When CH₃N(C)CH on Ru(0001) is calculated with rev-vdW-DF2, the shortest adsorbate-to-substrate C–Ru bond distance is 1.98 angstrom, the shortest adsorbate-to-substrate N–Ru bond distance is 2.19 angstrom, the maximum C-N bond length within the adsorbate is 1.47 angstrom and the intramolecular C–H bond length of the adsorbed species is 1.10 angstrom.
When scandium substituting for silicon (ScSi) in quartz (SiO₂) in P3₂21, #154 (total magnetic moment 1 μB for q = 0 and 0 μB for q = -1) is calculated with r²SCAN (remark: this method missed its lab check), the E(0/−1) - E_VBM is 0.86 eV and the E_CBM - E(0/−1) is 5.74 eV.
We ran r2SCAN with a full core hole on an O atom (neighbours Zn at 1.98 Å (which has 4 O), In at 2.08 Å (5 O), In at 2.13 Å (4 O), Ga at 2.32 Å (4 O); 2.23 Å from the defect) at an O vacancy (charge 0; the missing O was bonded to 1 In, 2 Ga and 1 Zn; nearest metals Ga at 1.5 Å, Ga at 1.7 Å, Zn at 2.2 Å, In at 2.4 Å and Ga at 3.5 Å) in amorphous InGaZnO4 (1 eV broadening, energy scale calibrated to ZnO's measured peak) (remark: not checked against measurements; a learned potential made the glass) and found that its O K-edge XANES peak height (absolute cross section, peak 1 of 3) is 1.12 Mb, its X-ray absorption cross-section σ at the 2nd of 3 O K-edge peaks is 0.72 Mb and its O K-edge absorption cross section at the 3rd of 3 peaks is 0.56 Mb.
When the reaction Mo(NtBu)2(NMe2)2 → Mo(NtBu)2(NMe2)* + NMe2* (with further changes of bonds; Mo(NtBu)2(NMe2)2 = bis(tert-butylimido)bis(dimethylamido)molybdenum) on Cu₂O(100) slab with 5.6 bridge-bonded OH per nm² (native Cu oxide model) (at a gas pressure of 10 Pa, in a 1.43 nm² simulation cell) is calculated with transition-state theory on HSE06-D3(BJ)//r2SCAN+rVV10 (remark: r2SCAN+rVV10 missed its lab check on sticking probabilities; a lower path may exist; with estimated vibrations), the log10 of the surface reaction rate constant relative to the adsorbed state, k in s⁻¹, T = 250 °C is 1.4.
When scandium substituting for indium (ScIn) in bixbyite In₂O₃ (charge +1, spin 1/2, on the In site with 6 O at a mean 2.19 Å, about C1 symmetry, nucleus: O with 4 In at 2.12 to 2.30 Å, 2.74 Å from the atom with the most spin) is calculated with r2SCAN on HSE06 geometries (remark: in a test radical the isotropic part was over 25% off the all-electron value), the ¹⁷O A_iso is -16.0 MHz and the anisotropic ¹⁷O hyperfine coupling constant b (A∥ = a + 2b) is -21.0 MHz.
When a free pair of neutral lutetium and platinum atoms (lowest-lying state found, measured from the free-atom dissociation limit) is calculated with scalar-relativistic ωB97M-V (remark: not checked against measurements), the interaction potential at an internuclear distance of 1 Å is 277.0 eV.
When β-Ga₂O₃ (C2/m) with substitutional Cl_O at a concentration of 1.6×10²¹ cm⁻³ (2.78% of O sites) (periodic supercell, dopant charge state q = 0, site next to 3 Ga (1 on tetrahedral sites), undoped r2SCAN cell parameters, site point group m, SOC not included) is calculated with r²SCAN (remark: the same calculation in HSE06 missed its lab check), the computed band-gap change ΔEg for jellium electron doping of the pure host to the same carrier concentration is -0.020 eV, the shift of the absorption edge to higher energy in the dopant-free host with the same number of extra electrons in jellium is 1.356 eV, the electron optical mass in the jellium-doped pure host at equal carrier density is 0.483 m₀ and the Drude plasma frequency of the pristine host with the same electron concentration and a uniform compensating background is 2.13 eV.
When 3C-SiC:Ga (F-43m, [Ga] = 1.8×10²¹ cm⁻³, 3.7% of Si sites) (regularly spaced neutral dopants, constrained to the pristine r2SCAN cell) is calculated with r²SCAN (remark: not checked against measurements), the Δ(EV − EF) due to SOC for the undoped host with rigid bands at the same hole concentration p is 0.005 eV.